| Crystal | Space group | System | Theory | Remark | DOS near E_F (about ±0.4 eV) [states/eV per atom] |
|---|---|---|---|---|---|
| hexagonal NbWSe4 (niobium tungsten selenide) | P-6m2 | V_W (q = 0) center, 24-atom cell | r2SCAN meta-GGA | doubtful | 0.714 |
| orthorhombic IrWO5 (iridium tungsten oxide) | Amm2 | Mo_W center, 1 in 4 | revPBE | - | 0.315 |
| trigonal C3NbSi2 | P3m1 | V_Si (q = 0) center (site 1 of 2), 24-atom cell | DFT (PBEsol) | doubtful | 0.394 |
| CsCl-type nickel monoaluminide | - | - | DFT-LDA | - | 0.406 |